{"compound": "tetragonal barium titanate", "system": "-1% biaxial strain parallel to (100)", "method": "PBE0", "theoretical lowest direct bandgap [eV]": 4.466, "expt.": "unstrained BaTiO3 (P4mm): smallest direct gap = 3.05 eV (298 K, optical absorption)"}
{"compound": "Y3Si6N11", "space_group": "P4bm", "system": "+3% biaxial strain in the (001) plane, other dimensions held", "method": "HSE06@PBE", "theoretical lowest direct bandgap [eV]": 4.484}
{"compound": "hexagonal potassium antimonide", "system": "+2% biaxial strain parallel to (0001)", "method": "DFT-LDA", "theoretical lowest direct bandgap [eV]": 0.425, "expt.": "K3Sb (hexagonal, P63/mmc): band gap = 1.1 eV (n-type photocathode)"}
{"compound": "BaIPPb", "space_group": "Pmm2, no. 25", "method": "HSE06@PBE", "theoretical lowest direct bandgap [eV]": 1.438}
{"compound": "copper(I) chloride", "space_group": "I4₁/amd, no. 141", "method": "GGA-PBE", "theoretical lowest direct bandgap [eV]": 1.887, "expt.": "CuCl (F-43m): band gap = 3.3 eV (approximate)"}
{"compound": "hexagonal GST-147", "space_group": "P3̄m1, no. 164", "system": "-0.8% biaxial strain parallel to (0001)", "method": "HSE06@PBE", "remark": "doubtful: the step to a band edge, which was taken from another method's bands, may not hold here", "theoretical lowest direct bandgap [eV]": 0.346}
{"compound": "O₆SnSr₂Zr", "space_group": "I4/m, no. 87", "system": "+1.5% biaxial strain parallel to (100)", "method": "GGA-PBEsol", "theoretical lowest direct bandgap [eV]": 3.910}
{"compound": "CO₆Si₂", "space_group": "C222, no. 21", "method": "DFT-LDA", "theoretical lowest direct bandgap [eV]": 6.022}